DFT results

Crystal & Symmetry & System & Method & Result \\
\hline
V2TiSiC4 & P3m1 & +2.25% uniaxial strain along [0001] & DFT (PBEsol) & lowest optical phonon frequency at Γ (imaginary shown as negative) 89.37 1/cm \\
beryllium mercury zinc sulfide BeHg2Zn2S5 & R3m & - & AM05 & m_e* 0.12 m_0 \\